Computed values

Calculations on polar o-Hf₀.₅Zr₀.₅O₂ co-doped on the cation sublattice with Al (6.25%) and Ta (6.25%) (zero stress, one Hf₁₄Zr₁₄Al₂Ta₂O₆₄ special quasirandom structure (SQS)) with r2SCAN+rVV10 yield a mean Born effective charge of Al of 3.44 e, a mean Born effective charge of Hf of 5.23 e, a mean Born effective charge of Zr of 5.31 e, a mean Born effective charge of Ta of 6.18 e and a mean Born effective charge of O of -2.61 e.
With r2SCAN+rVV10, we obtain for tetragonal (P42/nmc) Hf0.5Zr0.5O2 with Al on 12.5% of the cation sites and W on 6.25% of the cation sites (stress-free, one quasi-random Hf13Zr13Al4W2O64 cell) (remark: the tetragonal cell is distorted, and is tetragonal only on average) a mean Born effective charge of Al of 3.28 e, a mean Born effective charge of Hf of 5.23 e, a mean Born effective charge of Zr of 5.29 e, a mean Born effective charge of W of 6.49 e and a mean Born effective charge of O of -2.54 e.
With r2SCAN+rVV10, we obtain for monoclinic (P21/c) ZrO2 with Al on 6.25% of the cation sites and compensating vacancies on 1.56% of the O sites (clamped to the polar phase's (001) plane at +1% biaxial strain, in its own lowest orientation, one quasi-random Zr30Al2O63 cell) a mean Born effective charge of Al of 3.34 e, a mean Born effective charge of Zr of 5.25 e and a mean Born effective charge of O of -2.60 e.
Calculations on wurtzite Al₀.₈₃Sc₀.₁₇N doped with 16.7% Ga on the cation sites (zero stress, one Al₃₂Sc₈Ga₈N₄₈ special quasirandom structure (SQS)) with r2SCAN+rVV10 yield a mean Born effective charge of Al (perpendicular to c) of 2.59 e, a mean Born effective charge of Al (along c) of 2.71 e, a mean Born effective charge of Ga (perpendicular to c) of 2.60 e, a mean Born effective charge of Ga (along c) of 2.76 e, a mean Born effective charge of Sc (perpendicular to c) of 3.00 e and a mean Born effective charge of Sc (along c) of 3.26 e.